With HSE12, we obtain for 3R-molybdenum diselenide (+2% axial strain along [0001] at fixed cross-section) a calculated smallest valence-to-conduction band gap at the same k-point of 2.195 eV. As measured, unstrained MoSe2 (P63/mmc) has a smallest direct gap of 1.55 eV (single crystal, 300 K, A exciton transition energy, exciton binding not added, piezoreflectance).
With MACE-MPA-0 (machine-learned potential), we obtain for Rb5AgO2Se in P4/mmm a lowest Γ-point phonon frequency excluding acoustic modes (imaginary reported as negative) of 36.60 cm⁻¹.
Calculations on NiAu7 in I4/mmm, #139 with GGA-PBEsol yield a bulk elastic modulus of 180 GPa.
Calculations on Nb2TaSi3Ge3 in C2, #5 with r²SCAN+SOC yield a ΔEf of -0.4 eV/atom.
With PBE0, we obtain for InGaAlP3 in P3m1 a calculated smallest valence-to-conduction band gap at the same k-point of 2.582 eV.
With r²SCAN, we obtain for Nb3Ti3Ge4 in Amm2, #38 ((001) biaxial strain, ε = -1%) a longest center-to-vertex distance in the Nb coordination polyhedron of 2.736 angstrom and an out-of-plane strain ε⊥ for the (001) orientation of 0.714 %.
Calculations on Sn3Pt2 in P21/m, #11 ((010) biaxial strain, ε = +1.5%) with BEEF-vdW (remark: doubtful) yield an elastic strain energy of 2.548 meV per atom.
Calculations on WTiAs in P-62m, #189 with MACE-MPA-0 (machine-learned potential) yield a ΔEf of -0.4 eV/atom.